Computed values

beta-silicon nitride, complex formed by titanium replacing silicon and a silicon-on-nitrogen antisite defect (Ti(Si)–Si(N)), charge +3, spin 1, on the N site with 3 Si at a mean 1.74 Å, about Cs symmetry, nucleus: Ti with 6 N at 2.47 to 2.61 Å and 3 Si at 2.71 to 2.80 Å, part of the defect and with the most spin
functional: hybrid DFT (HSE06)
remark: transition-metal guests' couplings missed their lab check; the orbital term is left out, and may be large
dipolar hyperfine constant T for ⁴⁷Ti (A∥ = a_iso + 2T): -4.31 MHz

rutile titanium dioxide, complex formed by fluorine replacing oxygen and fluorine replacing oxygen (F(O)–F(O)), charge +1, spin 1/2, about C1 symmetry, nucleus: Ti with 6 O at 1.86 to 2.03 Å, 2.87 Å from the atom with the most spin
functional: hybrid DFT (HSE06)
remark: hardly checked against measurements for such a metal; this charge is never the stable one; the orbital term is left out, and may be large
dipolar hyperfine constant T for ⁴⁷Ti (A∥ = a_iso + 2T): -1.05 MHz

tetragonal strontium titanate (No. 140), rhenium replacing titanium (Re(Ti)), charge 0, spin 3/2, about C4h symmetry, nucleus: Ti with 6 O at 1.93 to 1.96 Å, 3.92 Å from the atom with the most spin, mean of 6 alike
functional: r²SCAN on HSE06 geometries
remark: hardly checked against measurements for such a metal; some of the distortion may be the host's own; the orbital term is left out, and may be large; in a test radical the isotropic part was over 25% off the all-electron value
dipolar hyperfine constant T for ⁴⁷Ti (A∥ = a_iso + 2T): -0.18 MHz

4H-silicon carbide, complex formed by titanium replacing silicon and oxygen replacing carbon (Ti(Si)–O(C)), 4H polytype, charge -1, spin 1/2, on the hexagonal site of C and the quasi-cubic site of Si, about Cs symmetry, nucleus: Ti with 1 O at 2.04 Å, 3 C at 2.07 to 2.30 Å and 1 Si at 2.61 Å, part of the defect and with the most spin
functional: hybrid DFT (HSE06)
remark: transition-metal guests' couplings missed their lab check; the orbital term is left out, and may be large
dipolar hyperfine constant T for ⁴⁷Ti (A∥ = a_iso + 2T): 12.5 MHz